TASK predicts that oxygen vacancy near the HfO<sub>2</sub>/Ge(001) interface (0.2 Å into the amorphous HfO2 from interface 2, the lower (001) face of Ge against HfO2, at a site bonded to 2 Ge + 1 Hf) (remark: one site in one model; one charge is only metastable; includes a wider rearrangement of the stack; the carrier is trapped on other atoms nearby; the same calculation in HSE06 missed its lab check) has an energy of the +1/0 charge transition level above the valence-band maximum of germanium of -1.43 eV.

TASK gives an O vacancy near the interface of SiO2 on Ge(001) (0.4 Å into the Ge from interface 2, at a site bonded to 2 Ge) (remark: one site in one model; a metastable level in HSE06; the same calculation in HSE06 missed its lab check) an energy of the -1/-2 charge transition level above the valence-band maximum of germanium of 0.39 eV.

DFT (r2SCAN) gives interstitial hydrogen near the interface between GeO<sub>2</sub> and Ge(110) (4.8 Å from interface 2 in a-GeO<sub>2</sub>, bonded to 1 O for q = +1 and to 1 O for q = -1) (remark: one site in one model; a metastable level in HSE06; the H stays a proton, with its electrons on the stack's own atoms; its depth differs with its charge; the same calculation in HSE06 missed its lab check) an energy of the 0/-1 charge transition level above the valence-band maximum of germanium of 0.21 eV.

TASK predicts that near-interfacial V_O (N added) in Al<sub>2</sub>O<sub>3</sub>/Ge(001) (d = 0.4 Å from interface 1 (upper Ge(001)/a-Al<sub>2</sub>O<sub>3</sub> interface) into amorphous Al<sub>2</sub>O<sub>3</sub>) (remark: one site in one model; the same calculation in HSE06 missed its lab check) has an energy of the 0/-1 charge transition level above the valence-band maximum of germanium of 0.01 eV.